DFT results

CaCuZnSi2 [I-4m2]; r²SCAN; reflectance (λ = 450 nm) 45 %; reflectance (λ = 550 nm) 43 %; reflectance (λ = 633 nm) 41 %; reflectance (λ = 650 nm) 42 %
EuZn13 [Fm-3c]; r²SCAN; reflectance (λ = 450 nm) 70 %; reflectance (λ = 550 nm) 68 %; reflectance (λ = 633 nm) 67 %; reflectance (λ = 650 nm) 67 %
ZrRhPd2 [P4/mmm]; r²SCAN; reflectance (λ = 450 nm) 65 %; reflectance (λ = 550 nm) 60 %; reflectance (λ = 633 nm) 57 %; reflectance (λ = 650 nm) 56 %
AlTeSe4 [P2/m]; r²SCAN+rVV10; reflectance (λ = 450 nm) 40 %; reflectance (λ = 550 nm) 38 %; reflectance (λ = 633 nm) 36 %; reflectance (λ = 650 nm) 35 %
FeAl [Imma]; r²SCAN; reflectance (λ = 450 nm) 45 %; reflectance (λ = 550 nm) 46 %; reflectance (λ = 633 nm) 47 %; reflectance (λ = 650 nm) 49 %
HfTi5C3 [C2/m]; r²SCAN; reflectance (λ = 450 nm) 43 %; reflectance (λ = 550 nm) 43 %; reflectance (λ = 633 nm) 41 %; reflectance (λ = 650 nm) 41 %
In3Ga3Sn [P6_3/m]; r²SCAN; reflectance (λ = 450 nm) 92 %; reflectance (λ = 550 nm) 91 %; reflectance (λ = 633 nm) 91 %; reflectance (λ = 650 nm) 91 %
Sc4Ni5Al [P4/mmm]; r²SCAN; reflectance (λ = 450 nm) 38 %; reflectance (λ = 550 nm) 39 %; reflectance (λ = 633 nm) 43 %; reflectance (λ = 650 nm) 44 %
FeNiGaAl [Pmmm]; r²SCAN; reflectance (λ = 450 nm) 46 %; reflectance (λ = 550 nm) 53 %; reflectance (λ = 633 nm) 59 %; reflectance (λ = 650 nm) 60 %
MgTaCoIr [F-43m]; r²SCAN; reflectance (λ = 450 nm) 51 %; reflectance (λ = 550 nm) 48 %; reflectance (λ = 633 nm) 49 %; reflectance (λ = 650 nm) 48 %
Ta5W4Cu [P4/mmm]; r²SCAN; reflectance (λ = 450 nm) 51 %; reflectance (λ = 550 nm) 52 %; reflectance (λ = 633 nm) 55 %; reflectance (λ = 650 nm) 57 %
1T-CrTe2; r²SCAN+rVV10; reflectance (λ = 450 nm) 42 %; reflectance (λ = 550 nm) 38 %; reflectance (λ = 633 nm) 31 %; reflectance (λ = 650 nm) 31 %